Simulation summary

crystal & space group & system & theory & remark & result \\
\hline
amorphous In-Zn oxide (In:Zn = 1:3) & - & O atom (of a hydroxyl; neighbours Zn at 2.06 Å (which has 4 O), In at 2.16 Å (5 O), In at 2.30 Å (6 O); H at 1.019 Å; 1.02 Å from the defect) at interstitial H (charge +1; as a hydroxyl; nearest metals Zn at 2.3 Å, Zn at 2.4 Å, In at 2.6 Å, In at 2.8 Å and In at 2.9 Å) & HSE06 ΔSCF on r²SCAN geometries & a learned potential made the glass; without the cell's charged background, about 0.2 eV higher per unit of positive charge & O 1s XPS binding energy shift vs. the mean over O atoms in the defect-free film 1.60 eV \\
amorphous 1:3:6 indium-gallium-zinc oxide & - & Zn atom (bonded to 4 O and 1 H; to 4 O without the defect; 1.93 Å from the defect) at interstitial H (charge -1; as H on metal; nearest metals Zn at 1.7 Å, Zn at 1.8 Å, Zn at 1.9 Å, Zn at 2.4 Å and Ga at 3.1 Å) & DFT (r2SCAN) & not checked against measurements; a learned potential made the glass; usually not the lowest form at this charge; includes a lasting rearrangement of the glass; without the cell's charged background, about 0.2 eV higher per unit of positive charge; with the core hole its sign may differ & initial-state Zn 1s core-level binding energy shift relative to the Zn average in the defect-free film -0.44 eV; defect-induced initial-state shift in the Zn 1s binding energy of the same atom 0.03 eV \\
α-cristobalite SiO2(101) with 2.4 OSiMe3 and 2.4 OH per nm² & - & C atom (in a molecule with no bond to the surface; bonded to 2 H, O and C; one of 3 alike) of intact adsorbed (3-aminopropyl)triethoxysilane, coverage 0.61 per nm² & HSE06 ΔSCF on r²SCAN+rVV10 geometries & its lab check passed, but had no case like this; one of several forms of this termination & C 1s BE (vs. E$_{vac}$ of the adsorbate-free surface, one-point calibration to experiment) 291.60 eV \\
adsorbate-free Co(0001) & - & C atom (bonded to 2 H and 2 C; one of 2 alike) of intact adsorbed (benzene)(1,3-cyclohexadiene)ruthenium, surface coverage 1.19 nm⁻² & RPBE ΔSCF on r²SCAN+rVV10 geometries & not checked against measurements; partly dissociated, with a bond stretched by over 18%; the hole is probably overscreened in this small cell; a charge-transfer final state, so the main line may lie higher & core-level C 1s binding-energy shift (relative to C bonded to 2 H and 2 C in gaseous Ru(C6H6)(chd), after adding the adsorbate-free surface's work function) -0.10 eV \\
shorted capacitor of polar (Pca21) Hf0.5Zr0.5O2 (001) on Ti-ended TiN(111) and under Au(111) & - & 8 cation planes thick, ordered alloy, rock-salt TiN and fcc Au strained to fit the film, abrupt single-domain model, polarization counted from cubic fluorite, polarized away from the top interface & LDA on r²SCAN+rVV10 geometries & not checked against measurements; the film became distorted at an interface & out-of-plane electric field in the film (negative when opposite to the polarization) -10.3 MV/cm \\
zinc(II) oxide (ZnO) & - & phosphorus-for-oxygen substitution, spin-polarized, total moment 1 μB at charge state +6 and 0 μB at charge state +5 & HISS & it has rearranged away from the named sites; the same atoms are lower as another defect; an unsure charge correction & ΔQ in the one-dimensional configuration coordinate diagram (+6/+5) 7.76 amu^½ Å; largest atom displacement on changing charge state, +6/+5 0.57 angstrom \\
heavily beryllium-doped GaAlAs$_{2}$ (P-4m2) with 12.5% gallium-site substitution (1.4×10²¹ cm⁻³) & - & non-SOC calculation, ordered alloy host at its undoped r2SCAN lattice constants, periodic neutral impurity array & HSE06 on r²SCAN geometries & not checked against measurements & VBM position above E$_{F}$ 0.289 eV; E$_{C}$ − E$_{F}$ 2.159 eV \\
monoclinic ZrO2 & P21/c & Ga on Zr's site next to a vacancy of O, charge 0, spin 1/2, on the O site with 3 Zr at a mean 2.09 Å, about C1 symmetry, nucleus: Zr with 7 O at 2.06 to 2.29 Å, 3.4 Å from the atom with the most spin & DD-PBE0 on HSE06 geometries & hardly checked against measurements for such a metal; this charge is never the stable one; much of the isotropic part may be the PAW potential's error; the isotropic part is numerically unsure by about 3 MHz; the orbital term is left out, and may be large; the isotropic part lacks core polarization & ⁹¹Zr isotropic hyperfine coupling constant -9.65 MHz \\